## RePt8 [I4/mmm]
hybrid DFT (HSE06) results
remark: without LO-TO splitting
top zone-centre optical mode: 182 cm⁻¹

## BaMgCu [P-6m2]
BLYP results
lowest q = 0 optical phonon frequency ν_opt (minus sign if imaginary): 74.08 cm⁻¹